Computed values

* InGaZnO4 (amorphous), H atom (neighbours In at 1.86 Å (which has 5 O), In at 1.88 Å (4 O); nearest O at 2.63 and 2.63 Å) at an O vacancy holding one H (charge +1; as H on metal; the missing O was bonded to 2 In and 1 Zn; nearest metals In at 2.1 Å, In at 2.1 Å, Zn at 2.3 Å, Ga at 2.9 Å and Zn at 3.1 Å): r²SCAN (remark: such values missed their lab check, which had only other elements; a learned potential made the glass; the structure isn't a minimum in HSE06) ²H C_Q 0.069 MHz, quadrupolar asymmetry 0.14
* TS3 (GeCl(OH)2-OGeH3 + HF, Ge–O cleavage path, GeO2 cluster model, aq.), 3 further explicit waters, etchant at 1 mol/L, associative path; at this point: Ge-O breaks: B3LYP-D4/C-PCM Ge-O bond distance (bond to the leaving group) 2.619 Å, imaginary frequency magnitude 50 cm^-1
* one Pd atom on free-standing monolayer 1T-ZrS2 with two S vacancies, one in each face and as close as they can be: HSE06+rVV10 on r2SCAN+rVV10 geometries (remark: not checked against measurements; the empty opening is metastable) permeation barrier across the sheet, referenced to the landing site 1.06 eV
* gas-phase reaction Al(CH3)3 + Si(OH)2(OSiH3)2 → Al(OSi(OH)(OSiH3)2)(CH3)2 + CH4, second reactant: a molecular model of a geminal silanol; surface modeled: silica: PBE0-D3(BJ)//ωB97X-D3(BJ) (remark: not checked against measurements; the new group bends back onto the metal, which a surface may not allow) enthalpy of reaction at 298 K -176.7 kJ mol⁻¹
* bare (0001) face of ruthenium, bis(ethylcyclopentadienyl)ruthenium adsorbed on a full inhibitor layer of benzotriazole (bound by benzotriazole → C6H5N3*; 1.9 per nm²), 1.57 nm² periodic slab model: transition-state theory on rev-vdW-DF2//r2SCAN+rVV10 (remark: not checked against measurements; with estimated vibrations) Arrhenius activation energy of molecular desorption at 250 °C 0.84 eV, 150 °C rate constant for desorption as the intact molecule, as log10(k/s⁻¹) 8.3, 250 °C rate constant for desorption as the intact molecule, as log10(k/s⁻¹) 10.2, 350 °C rate constant for desorption as the intact molecule, as log10(k/s⁻¹) 11.5
* an N dangling bond (backed by two Ga and one Al) near the interface of SiO2 on the polar faces of Al0.25Ga0.75N, 0.8 Å into the Al0.25Ga0.75N from interface 2, the N face, (000-1), of Al0.25Ga0.75N against SiO2, total charge 0, reaction: N• + H2 → N-H + H: HISS (remark: one path at one site in one model; the start is hardly a minimum; the reactants have a lower arrangement; not checked against measurements) initial-state energy relative to the isolated neutral dangling bond and gas-phase H2 0.59 eV
* ordinary-density a-SiO2 constructed with a bond-switching algorithm, one CH4 molecule, transition state with closest guest–host pair H···O at 2.16 Å, in one cell's bottleneck, bounded by a ring of 10 Si plus 10 O and centred 2.54 Å from the nearest atom of the glass without the guest: r2SCAN+rVV10 (remark: the glass is a bond-switching model) q_Bader(molecule) 0.01 e, max. bond length (molecule) 1.089 Å, max. glass-atom displacement 0.26 Å, ΔE_strain of the amorphous host 0.23 eV
* clean TiN(100) surface, tricarbonyl(cycloheptatriene)molybdenum adsorbed on a full inhibitor layer of acetic acid (bound by AcOH → C2H3O2* + ½ H2; 5.6 per nm²), 1.78 nm² periodic slab model: transition-state theory on optB88-vdW//r2SCAN+rVV10 (remark: not checked against measurements; with estimated vibrations) Arrhenius activation energy of molecular desorption at 250 °C 0.63 eV, 150 °C rate constant for desorption as the intact molecule, as log10(k/s⁻¹) 10.4, 250 °C rate constant for desorption as the intact molecule, as log10(k/s⁻¹) 11.9, 350 °C rate constant for desorption as the intact molecule, as log10(k/s⁻¹) 12.8
* monoclinic zirconia (space group #14), substitutional Ru impurity at the Zr site (RuZr): DD-RSH-CAM (remark: less sure for a partly filled d or f shell) transition level ε(2-/4-) measured from the VBM 5.93 eV, transition level ε(2-/4-) measured down from the CBM 0.36 eV
* the reaction CCHCHC(C)O* → CCHCHCC* + O* on Ir(211): harmonic transition-state theory on optB88-vdW//rev-vdW-DF2 (remark: the same calculation in rev-vdW-DF2 missed its lab check on barriers; the barrier may be far too high, as the path may not begin at the reactant's lowest pose) log10 of the forward rate constant in s⁻¹ at 200 °C -1.3, log10 of the forward rate constant in s⁻¹ at 300 °C 1.3, log10 of the forward rate constant in s⁻¹ at 400 °C 3.1, log10(k_rev/s⁻¹) at 300 °C, per site at unit coverages -1.1
* CoSi2 (cobalt disilicide) (space group #225), free-standing (111) nanofilm (thickness 0.61 nm), 6 atomic planes, Si termination top and bottom, bulk-truncated d_12(Si–Co) = 0.77 Å, 300 K, I ∥ [1-21]: r²SCAN (remark: not checked against measurements) ballistic conductance per unit width 8.20 G₀/nm, Sharvin conductance per unit cross section G_Sh/A 1.04 ×10¹⁵ S/m², conductance per unit cross section relative to bulk in the ballistic limit 1.28, σ/σ_bulk (same constant τ) 1.07
* gaseous InH(NMe3), name: hydrido(trimethylamine)indium: binary-encounter-Bethe (BEB) theory on Hartree-Fock orbitals with an ωB97M-V threshold (remark: not checked against measurements) maximum total electron-impact ionization cross section 15.4 Å², energy of the electron-impact ionisation cross-section maximum 72 eV
* an antiparallel bilayer of GaSe-type AlTe on InSe sliding from AbbA BaaB to AbbA CbbC stacking, sites lettered from the bottom, anions in capitals, strained to a common lattice: rev-vdW-DF2 (remark: not checked against measurements; sensitive to the choice of valence shells) interlayer binding energy (in AbbA CbbC stacking) 16.28 meV/Å², sliding barrier (out of AbbA CbbC stacking) 22.10 meV per unit cell, sliding barrier per area (out of AbbA CbbC stacking) 1.547 meV/Å², sliding barrier (out of AbbA BaaB stacking) 15.85 meV per unit cell, peak interlayer shear stress (out of AbbA CbbC stacking) 333 MPa
* the aqueous cleavage of the Ge-O bond of Ge(OH)3-OGe(OH)3 (a cluster model of GeO2) by HF, 3 further explicit waters, etchant at 1 mol/L, associative path: LC-ωPBE-D3(BJ)/SMD//B3LYP-D4 (remark: this method missed its lab check; the change with temperature is unreliable) log10 of the per-bond transition state theory rate in s⁻¹ at 80 °C in 1 M etchant 5.8
* ZrO2:Sr (Pca2₁, 6.25% cation-site substitution, 3.12% of O sites vacant for charge balance), zero stress, single Zr30Sr2O62 SQS, lowest-energy unconstrained switching path found, 32 f.u. reversed: HSE06 on r2SCAN+rVV10 geometries (remark: not checked against measurements) ΔE_sw (switching barrier) 33.1 meV per formula unit
* β-gallium oxide, substitutional N impurity at the O site (NO), on O bonded to 3 Ga at 1.87 Å on average, magnetization 0 μB per cell at charge +1 and 1 μB per cell at charge 0: HSE06 (remark: a lower electronic state was found; the host also self-traps holes; from an extrapolated curve; such barriers missed their lab check, and real ones can be far lower) non-radiative hole-capture barrier by Marcus theory, starting from charge state 0 0.19 eV
* gaseous c-C4F8, name: octafluorocyclobutane: PBE0-D3(BJ)//ωB97X-D3(BJ) (remark: not checked against measurements) vertical detachment energy (VDE) of the anion 2.01 eV
* gas-phase ligand exchange Rh(cod)Cp + AlCl3 → Rh(cod)Cl + AlCpCl2, cod: 1,5-cyclooctadiene: transition-state theory with Eckart tunneling on PBE0-D3(BJ)//ωB97X-D3(BJ) (remark: not checked against measurements; in ωB97M-V at 300 °C it's limited by the products' separation, so only an upper bound; overstated, as the saddle lies below the reactants) log10 of the bimolecular rate constant in cm³/(molecule·s) at 100 °C (high-pressure limit) -24.7, log10 of the bimolecular rate constant in cm³/(molecule·s) at 200 °C (high-pressure limit) -21.1, log10 of the bimolecular rate constant in cm³/(molecule·s) at 300 °C (high-pressure limit) -18.8, log10 of the bimolecular rate constant in cm³/(molecule·s) at 400 °C (high-pressure limit) -17.1
* Si0.5Ge0.5(100)-(2×1) with the dangling bond of every dimer atom saturated by one H, O atom (in Cl2HMoO; bonded to Mo) of reacted MoO2Cl2 (split into Cl2HMoO (with H from the slab, on Ge) and O (on Si)), at a coverage of 0.82/nm²: PBEsol ΔSCF on r2SCAN+rVV10 geometries (remark: not checked against measurements; one random arrangement of the alloy; other products may be lower; less sure, as electrons probably drifted into a level that the hole pulls down) O 1s binding energy minus that of O bonded to Mo in gaseous MoO2Cl2 -2.34 eV
* gas-phase dissociative electron attachment e⁻ + SiH2(NMe2)2 → SiH(NMe2)2 + H⁻: CCSD(T)//ωB97X-D3(BJ) (remark: not checked against measurements) thermodynamic threshold (T = 0 K) 3.20 eV
* gas-phase reaction Zr(vinyl)4 → ZrH(vinyl)3 + C2H2: r2SCAN-D4//ωB97M-V (remark: not checked against measurements; the saddle lies below the separated products) ΔH^‡(298 K), single step 160.7 kJ mol⁻¹
* gaseous Ni(EtCp)⁻, triplet, anion of: (ethylcyclopentadienyl)nickel: ωB97X-D3(BJ) (remark: a ground state's spin is unsure) minimum center–ligand bond length r(Ni–C) 2.196 Å, longest Ni(center)–C(ligand) distance 2.442 Å
* Si(111) covered by 1 ML F (one per top Si atom), etch step (*Si)SiF3 + *Si-F → *Si + *Si + SiF4(g) (SiF4 leaving, with a neighbour's F; once the site has reacted with 2 F2), in-plane supercell area: 1.15 nm2: r2SCAN+rVV10 (remark: an adsorbed atom starts beneath the surface) r(Si-F) at the TS, bond formed 1.67 Å, Si-F separation at the saddle point (bond broken in the reaction) 2.15 Å, Si-Si distance at the transition state, a bond that the reaction breaks 2.94 Å, minimum possible magnitude of the TS imaginary frequency 201 cm^-1
* Cu interstitial in a-SiBCN with 8% H, q = +2, midgap Fermi level, mean over the most stable site in each supercell: DD-PBE0 on r2SCAN geometries (remark: not checked against measurements; the glass is a bond-switching model; the guest binds to a flaw of the glass in some cells; an electronic state is unsure; the glass settled further in some cells) solution energy relative to a free Cu atom -1.87 eV
* F in place of one Si atom in the top plane of the Si/Ti-terminated TiSi(210) surface, axes b < c < a, F relaxes off the site: rev-vdW-DF2 vertical position of F above the clean surface's outermost atoms 0.65 Å, F off-centering distance 1.43 Å, d_min(F–Ti) 1.99 Å, Bader charge of the fluorine atom -0.76 e, largest host-lattice atomic displacement u_max 0.18 Å
* ZnSe (zinc selenide) (space group #216), N substituting for Se at the (111) coherent twin boundary, rotational twin, charge state -1: r²SCAN Bader charge on N at the site closest to the fault plane -1.48 e, d_NN(N), site closest to fault plane 1.962 Å, Bader charge of N far from the fault -1.47 e, shortest interatomic distance to N at a site far from the fault 1.961 Å
* N on O's site with added F near the interface of amorphous Al2O3 on amorphous InGaZnO4, 2.5 Å into the amorphous InGaZnO4 from interface 1: HSE06 (remark: one site in one model; a nearby site is lower; a lower state of another sort isn't counted; includes a wider rearrangement of the stack; not checked against measurements) E_bind of F (isolated-atom reference, positive = stable against loss of the atom), same charge +2 with and without the atom 3.03 eV
* ZrBr (space group R-3m), r2SCAN structure: PBEsol (remark: without dispersion, so weakly bound layers or chains may lie too far apart; its Fermi surface is small, so slight doping could change this greatly; it has a gap, or nearly one, in some functional, so may be no metal) G/A (ballistic) across (0001) 0.00351 ×10¹⁵ S/m², G/A (ballistic) across (10-10) 0.0464 ×10¹⁵ S/m², G/A (ballistic) across (11-20) 0.0465 ×10¹⁵ S/m², G/A (ballistic) across (10-11) 0.0462 ×10¹⁵ S/m²
* protonation of adsorbed acac by HCOOH* to form Hacac* and HCOO* on Mo(321), Hacac: acetylacetone (enol), acac: acetylacetonate: harmonic transition-state theory on rev-vdW-DF2 (remark: this method missed its lab check on barriers; the barrier may be too low, as DFT didn't follow the whole path) 200 °C forward rate constant per site at unit coverages, log10(k/s⁻¹) 2.7, 300 °C forward rate constant per site at unit coverages, log10(k/s⁻¹) 4.2, 400 °C forward rate constant per site at unit coverages, log10(k/s⁻¹) 5.3, log10(k_rev/s⁻¹) at 300 °C, per site at unit coverages 2.7
* cation-deficient wurtzite AlN with 4.17% of cation sites vacant to compensate Ge on 12.5% of cation sites, fully relaxed Al40Ge6N48 supercell, one special quasi-random structure: HSE06 (remark: not checked against measurements) a-axis lattice parameter 3.114 Å, unit-cell parameter c 4.984 Å
* β-Si3N4(0001) surface with 6.0 NH2 and 6.0 NH groups per nm², etch step (*N)SiF3 + HF(g) + NH3(g) → *NH + NH3(g) + SiF4(g) (HF breaking the last Si-N back bond, with NH3 as the proton's relay; once the site has reacted with 2 HF; the site also has a dative bond), in-plane supercell area: 1.50 nm2: transition-state theory on r2SCAN+rVV10 (remark: this method missed its lab check on barriers; the reference surface relaxed to a lower form) base-10 logarithm of the forward rate constant in s⁻¹ at 25 °C, with the adsorbed state as the initial state -1.7, base-10 logarithm of the forward rate constant in s⁻¹ at 250 °C, with the adsorbed state as the initial state 4.3, base-10 logarithm of the forward rate constant in s⁻¹ at 600 °C, with the adsorbed state as the initial state 7.4
* amorphous La2O3 on amorphous HfO2, model's 7 O atoms bonded to two La and one Hf in the amorphous La2O3 in a stack: PBEsol on HSE06 geometries (remark: atoms' shifts narrowly missed their lab check; one small model of the interface) mean initial-state ΔBE(O 1s) relative to the a-La2O3 interior average 0.34 eV, minimum O 1s binding-energy shift in the initial-state approximation, referenced to the mean line inside the amorphous La2O3 layer 0.09 eV, highest initial-state O 1s binding energy shift with respect to the average inside the a-La2O3 0.54 eV